Computed values

With CCSD(T)//ωB97X-D3(BJ), we obtain for gas-phase ligand exchange between RuH2(O)F2 and SiH4 to form RuH3(O)F and SiH3F (remark: not checked against measurements; a species has a lower, rearranged form; its basis overbinds saddles with such heavy atoms, so the barrier is probably too low) a H(TS) − H(separated reactants) at 298 K on the singlet (S = 0) surface of 14.9 kJ/mol.

Calculations on Si on La's site in hexagonal La2O3 [P-3m1] (net spin 1 μB at charge 0 and 0 μB at charge -1, in a metastable form at charge -1) with DD-r²SCAN (remark: one charge is never the lowest (negative U); depends on the cell's size; such barriers missed their lab check, and real ones can be far lower) yield a ΔEb for electron capture, q = 0 (classical, from potential energy curves along the configuration coordinate) of 0.00 eV and a Marcus electron-capture barrier, q = 0 of 0.00 eV.

Calculations on a Zn atom (bonded to 4 O at 1.92 to 2.08 Å) in non-crystalline In–Ga–Zn oxide with [In]:[Ga]:[Zn] = 1:1:4 (defect-free, melt-quenched sample 6) with r²SCAN with semicore states (remark: such values missed their lab check; a learned potential made the glass) yield a ⁶⁷Zn quadrupolar coupling constant C_Q of 21.0 MHz.

With LC-ωPBE, we obtain for the •Si≡O3 defect near the interface of SiO2 on Si-strained Si0.5Ge0.5(001) (3.6 Å into the amorphous SiO2 from interface 2, total charge 0, reaction: Si• + H2S → Si-SH + H) (remark: one path at one site in one model; not checked against measurements) an Ea,fwd of 0.28 eV, an activation energy for the reverse reaction, Ea,r of 0.21 eV and an EFS − EIS of 0.07 eV.

With harmonic transition-state theory on rev-vdW-DF2, we obtain for the reaction Ir(hfac)(CO)2* → Ir(CF3C(O)CC(CF3)O)(CO)2* + H* on Ir(111) precovered with 5.6 NH per nm² (1.61 nm² cell, hfac: hexafluoroacetylacetonate) (remark: this method missed its lab check on clean surfaces' barriers; the layer has a lower arrangement that the search missed; the barrier may be too high, as the path starts above the reactants' lowest state; counts from the reactant's rearranged layer; the top may be too high, as its layer is in a higher form than the reactant's; the search may have missed a lower arrangement of the layer; may be too fast, as any rise to the separated fragments isn't counted) a log10 of the reactive sticking probability at 300 °C, assuming no blocking by the layer of 0.0.

Calculations on Y on Ge's site in alpha-quartz GeO2 [P3121] (charge +2, spin 3/2, about C1 symmetry, nucleus: O with 1 Ge at 1.82 Å and 1 Y at 2.39 Å, 2.9 Å from the atom with the most spin) with r²SCAN on HSE06 geometries (remark: a lower, rearranged state exists; a state with opposed spins is lower; the ground state is unsure) yield a quadrupolar coupling constant χ of oxygen-17 of -12.7 MHz and an atomic spin population (Voronoi partitioning) of 0.864 electrons.

Calculations on a C atom (in C6H17HfN2; bonded to 3 H and N; one of 2 alike) of the adsorbed product of the step O-Hf(NEtMe)3* → O-HfH(NEtMe)2* + MeN=CHMe (earlier: Hf(NEtMe)4 binds at O-H and loses NEtMe as HNEtMe) on hydroxylated monoclinic HfO2(-111), with 2.3 terminal OH and 2.3 bridging OH per nm² (coverage 0.76 per nm²) with HSE06 ΔSCF on r²SCAN+rVV10 geometries (remark: not checked against measurements; the product may have lower forms) yield a C 1s binding-energy shift relative to gas-phase Hf(NEtMe)4 (C bonded to 3 H and N), averaged over 4 atoms of this kind of -0.23 eV.

Calculations on a Cl atom (bonded to Ta of the surface; one of 2 alike) of reacted GeCl4 (split into Cl2Ge (on Ta) and 2 × Cl (on Ta)) on clean cubic TaN(100) in a distorted geometry (θ = 0.65 nm⁻²) with r²SCAN on r²SCAN+rVV10 geometries (remark: the thin slab distorts; the surface is metastable, as it has a lower form; other products may be lower) yield an atoms-in-molecules (AIM) charge on Cl in the ground state of -0.65 e, a q_Bader(Cl) with the core hole (hole charge included) of 0.00 e and a change in adsorbate Bader electron population from the ground state to the core-hole state (overestimates electron transfer) of 0.48.

With optB86b-vdW, we obtain for a bilayer of HfSSe (S-Hf-Se from the bottom) on HfSSe (Se-Hf-S from the bottom) sliding from AcB CbA to AcB AcB stacking (stacking listed bottom to top, anions in uppercase) (remark: not checked against measurements) a lattice constant a (taken from the isolated layer and kept fixed) of 3.669 Å.

Calculations on the B_N–H_i center in hexagonal BN (at the measured lattice, charge 0, spin 1/2, about Cs symmetry, nucleus: H with 2 B at 1.24 to 1.38 Å, part of the defect, 1.24 Å from the atom with the most spin) with DD-PBE0 on HSE06 geometries yield an isotropic ¹H HFCC a_iso of 34.9 MHz, an electron–nuclear dipolar coupling A_dip of ¹H (A∥ = A_iso + 2A_dip) of -10.2 MHz and an atomic spin population (Voronoi partitioning) of 0.079 electrons.

With DD-PBE0 on HSE06 geometries, we obtain for C on Al's site next to Ge on Al's site in alpha-Al2O3 [R-3c] (charge +1, spin 1/2, about C3 symmetry, nucleus: Al with 6 O at 1.84 to 1.97 Å, 2.84 Å from the atom with the most spin, mean of 3 alike) a quadrupole coupling constant CQ(²⁷Al) of 5.67 MHz and an atomic spin population (Voronoi partitioning) of 0.001 electrons.

With LAK on r²SCAN geometries, we obtain for a Ga atom (bonded to 4 O; to 5 O without the defect; 3.20 Å from the defect) at interstitial H (charge -1; as a hydroxyl; nearest metals In at 2.6 Å, In at 2.6 Å, Ga at 2.7 Å, Ga at 2.8 Å and Ga at 3.0 Å) in non-crystalline In–Ga–Zn oxide with [In]:[Ga]:[Zn] = 1:2:1 (remark: such values missed their lab check; a learned potential made the glass; metals trap two of the electrons, and in HSE06 such forms are almost never as stable as charge +1; includes a lasting rearrangement of the glass) a C_Q(⁷¹Ga) of 9.9 MHz.

With HSE06 on r²SCAN+rVV10 geometries, we obtain for layered hexagonal (held flat) Al0.67Sc0.33N with Mg on 4.17% of the cation sites and Hf on 4.17% of the cation sites (stress-free, one quasi-random Al28Sc16Hf2Mg2N48 cell) (remark: not checked against measurements) a ΔE relative to wurtzite of 44.6 meV per formula unit.

Calculations on W-doped Zn2SnO4 (P4122), 6.25% W_Zn, 1.5×10²¹ cm⁻³ (uncharged dopants in a regular array, each next to 6 oxygen atoms, r2SCAN lattice as before doping, point symmetry 2 at the dopant, SOC ignored) with TASK on r²SCAN geometries (remark: not checked against measurements) yield a Fermi level relative to the conduction band minimum of the undoped host at the same electron concentration with a jellium background of 1.301 eV.

With r2SCAN meta-GGA, we obtain for V_O + N near the interface of o-Hf0.5Zr0.5O2(100) on amorphous Al2O3 (0.0 Å into the a-Al2O3 from interface 1) (remark: one site in one model; a lower structure may be missing; not checked against measurements) a passivation reaction energy (negative if exothermic) exchanging atoms with N2 molecules, Fermi level at mid-gap of orthorhombic Hf0.5Zr0.5O2 of 0.61 eV and a passivation reaction energy (negative if exothermic) from NH3, releasing 3/2 H2 (Fermi level at mid-gap of orthorhombic Hf0.5Zr0.5O2) of 1.60 eV.

Calculations on the Al_Zn–V_Ga center in InGaZnO4 (indium gallium zinc oxide) [P2/m] (ordered cation arrangement, net magnetization 1 μB (q = +1), 0 μB (q = 0)) with HISS (remark: one charge is never the lowest (negative U); this method missed its lab check) yield a (+1/0) thermodynamic transition level above the valence band edge of 2.18 eV and a (+1/0) thermodynamic transition level below the conduction band edge of 1.87 eV.

With optB88-vdW//rev-vdW-DF2, we obtain for Si3H8 on Si-terminated tetragonal MoSi2(112) with 4.0 N(CH3)2 nm⁻² preadsorbed (surface cell area 1.24 nm²) (remark: the same calculation in rev-vdW-DF2 missed its lab check on clean surfaces) a surface binding energy of the adsorbate, Eb (negative if bound) of -0.61 eV and a change in adsorption energy relative to the clean surface (positive = weaker binding) of 0.03 eV.

With r2SCAN meta-GGA, we obtain for a Ga atom (bonded to 5 O; 3.44 Å from the defect) at interstitial H (charge +1; as a hydroxyl; nearest metals Zn at 2.5 Å, In at 2.7 Å, Zn at 2.7 Å, In at 2.8 Å and Ga at 3.1 Å) in amorphous In-Ga-Zn oxide (In:Ga:Zn = 2:3:1) (remark: not checked against measurements; a learned potential made the glass; includes a lasting rearrangement of the glass; without the cell's charged background, about 0.2 eV higher per unit of positive charge; with the core hole its sign may differ) an initial-state chemical shift of the Ga 1s binding energy from its mean in the defect-free film of 0.27 eV and an initial-state Ga 1s core-level shift (CLS) from the same atom's binding energy in the pristine structure of 0.05 eV.

Calculations on La diffusion via vacancies in V2AlC (vanadium aluminum carbide) [P6_3/mmc] (occupying the Al lattice site, associated with a missing Al atom) with RPBE on r²SCAN geometries (remark: not checked against measurements; activation energies built on it missed their lab check) yield an in-plane migration barrier, (001) plane of 1.23 eV and a highest transition-state energy among the impurity hops, referenced to the ground-state impurity–vacancy complex of 1.23 eV.

Calculations on Cr_As in monoclinic As2Se3 [P2_1/c] (site 4e (3 × Se, mean bond length 2.42 Å)) with r²SCAN+rVV10 with HSE06 band edges (remark: a further charge may be stable; this method missed its lab check) yield a most positive stable charge state of 1 e and a lowest thermodynamically stable charge state of -1 e.

Calculations on rock salt Zn0.67Mg0.33O with Sc on 8.33% of the cation sites and compensating vacancies on 4.17% of the cation sites (stress-free, one quasi-random Zn26Mg16Sc4O48 cell) with r²SCAN+rVV10 yield a cell volume per cation of 19.19 Å^3.

Calculations on the La_Zr–La_Zr center in monoclinic ZrO2 (charge -1, spin 1/2, about C1 symmetry, nucleus: O with 2 Zr at 2.18 Å and 1 La at 2.54 Å, with the most spin) with HSE06 hybrid DFT (remark: this charge is never the stable one) yield a ¹⁷O hyperfine coupling (Axx + Ayy + Azz)/3 of -46.1 MHz, an axial component of the ¹⁷O hyperfine tensor, (A∥ − A_iso)/2 of -123 MHz, a quadrupolar coupling constant χ of oxygen-17 of -14.6 MHz, a quadrupole asymmetry parameter of 0.28, an atomic spin population (Voronoi partitioning) of 0.831 electrons and a spin-up minus spin-down s occupation in the atom's PAW sphere of 0.012 electrons.

Calculations on the reactant-side complex (gas-phase protolysis, Sn(NH2)3Cl + NH3 → Sn(NH2)4 + HCl) (S = 0) with ωB97X-D3(BJ) yield an entropy difference ΔS vs. free reactants (298 K, 1 bar) of -134.7 J/(mol K) and a Hirshfeld fragment charge (first reactant) of -0.21 e.

With B3LYP-D4/C-PCM with no outer waters, we obtain for [Ce(C3H2O4)(OH)(H2O)4]⁺(aq) (distorted pentagonal bipyramidal, singlet, ligand bound by 2 carboxyl O; ligand, in any protonation state: malonate) a minimum Ce–O_carboxyl bond distance of 2.245 Å, a longest Ce–O(carboxyl) bond length of 2.250 Å, a Ce–OH bond length of 2.080 Å, a shortest bond distance between cerium and an aqua ligand of 2.505 Å and a longest Ce–O(H2O) bond of 2.543 Å.